Calculated properties

## [Hf(C6H4NO2)(OH)3(H2O)2] in water, capped octahedral, singlet, ligand bound by 1 carboxyl O and 1 ring N; ligand, in any protonation state: picolinate
B3LYP-D4/C-PCM with no outer waters results
highest ν_harm: 3831 cm⁻¹

## [NbO(HSO4)(SO4)(H2O)3] in water, pentagonal bipyramidal, singlet, ligand bound by 3 sulfuryl O, protonated at sulfuryl O; ligand, in any protonation state: sulfate
B3LYP-D4/C-PCM with no outer waters results
highest ν_harm: 3780 cm⁻¹

## [Hf(H3SiO4)2(OH)3(H2O)]⁻(aq), octahedral, singlet, ligand bound by 2 O, protonated at O ×6; ligand, in any protonation state: silicate
B3LYP-D4/C-PCM with no outer waters results
highest ν_harm: 3848 cm⁻¹

## aqueous [Ce(C4H2O4)(H2O)8]⁺ ion, capped square antiprismatic, doublet, ligand bound by 1 carboxyl O; ligand, in any protonation state: maleate
B3LYP-D4/C-PCM with no outer waters results
highest ν_harm: 3841 cm⁻¹

## [In(C6H4O2)3]³⁻ in aqueous solution, distorted octahedral, singlet, ligand bound by 6 phenolic O; ligand, in any protonation state: catecholate
B3LYP-D4/C-PCM with no outer waters results
highest ν_harm: 3181 cm⁻¹

## aqueous [Bi(C2H4NO2)(OH)(H2O)3]⁺ ion, pentagonal pyramidal, singlet, ligand bound by 1 amine N and 1 carboxyl O; ligand, in any protonation state: glycinate
B3LYP-D4/C-PCM with no outer waters results
highest ν_harm: 3832 cm⁻¹

## [NbO(C2HO4)(C2O4)(H2O)2] in water, distorted pentagonal bipyramidal, singlet, ligand bound by 4 carboxyl O, protonated at carboxyl O; ligand, in any protonation state: oxalate
B3LYP-D4/C-PCM with no outer waters results
highest ν_harm: 3788 cm⁻¹

## aqueous [Fe(C3H2O4)(OH)(H2O)2]⁻, trigonal bipyramidal, quintet, ligand bound by 2 carboxyl O; ligand, in any protonation state: malonate
B3LYP-D4/C-PCM with no outer waters results
highest ν_harm: 3837 cm⁻¹

## [Mn(C6H5O7)(H2O)3] in water, octahedral, quintet, ligand bound by 1 alcohol O and 2 carboxyl O, protonated at carboxyl O; ligand, in any protonation state: citrate
B3LYP-D4/C-PCM with no outer waters results
highest ν_harm: 3825 cm⁻¹

## [La(C6H5O7)(OH)(H2O)5]⁻(aq), square antiprismatic, singlet, ligand bound by 2 carboxyl O, protonated at alcohol O; ligand, in any protonation state: citrate
B3LYP-D4/C-PCM with no outer waters results
highest ν_harm: 3836 cm⁻¹

## aqueous [Sc(H3SiO4)2(H2O)4]⁺ ion, octahedral, singlet, ligand bound by 2 O, protonated at O ×6; ligand, in any protonation state: silicate
B3LYP-D4/C-PCM with no outer waters results
highest ν_harm: 3838 cm⁻¹

## aqueous [Co(C2H4NO2)(OH)(H2O)3]⁺ ion, octahedral, singlet, ligand bound by 1 amine N and 1 carboxyl O; ligand, in any protonation state: glycinate
B3LYP-D4/C-PCM with no outer waters results
highest ν_harm: 3801 cm⁻¹

## aqueous [Rh(NH3)6]³⁺, octahedral, singlet
B3LYP-D4/C-PCM with no outer waters results
highest ν_harm: 3543 cm⁻¹